Simulation summary

intermetallic YHfCu6 (Pmm2) | r²SCAN | mean Bader effective charge Q_B of Y 1.68 e | mean Bader effective charge Q_B of Hf 1.56 e | mean Bader effective charge Q_B of Cu -0.54 e
KTlReCl6 (potassium thallium rhenium chloride) (P-31c) | r2SCAN+rVV10 | number of 3p electrons per potassium atom in filled states 6.0 | band center ε_3p − E_VBM of occupied K states -12.49 eV | number of 6s electrons per thallium atom in filled states 2.0 | band center ε_6s − E_VBM of occupied Tl states -3.66 eV | number of 6p electrons per thallium atom in filled states 0.7 | number of 5d electrons per rhenium atom in filled states 4.9
NbPt6Sn (P4/mmm), 119Sn Mössbauer spectrum | r²SCAN | Sn Mössbauer shift δ (w.r.t. CaSnO3 or SnO2) 1.36 mm/s | quadrupole splitting (QS) at the Sn site -0.13 mm/s | principal EFG component V_zz at the Sn site 1.52 ×10²¹ V/m² | EFG asymmetry parameter η at the Sn site 0.00
intermetallic Li2RhIn (F-43m) | r²SCAN | Fermi-level DOS projected onto Rh 4d orbitals (per eV per Rh atom) 0.49 | Fermi-level DOS projected onto In 5s orbitals (per eV per In atom) 0.058 | Fermi-level DOS projected onto In 5p orbitals (per eV per In atom) 0.55
K3Y2PaS6 (potassium yttrium protactinium sulfide) (C2/m) | HSE | theoretical electronic band gap 0.00 eV
CaPt2GeSi (P4/nmm) | r²SCAN | ε_1 at 633 nm -7.8 | imaginary relative permittivity (2nk) at 633 nm 12
Na4Sc3CrO8 (sodium scandium chromium oxide) (R-3m) | r2SCAN+U | volume per atom 11.3 A^3/atom
OsK2O2Cl4 (I4/mmm) | r²SCAN | minimum osmium–oxygen bond distance d_min 1.73 angstrom | minimum osmium–chlorine bond distance d_min 2.40 angstrom | minimum potassium–chlorine bond distance d_min 3.29 angstrom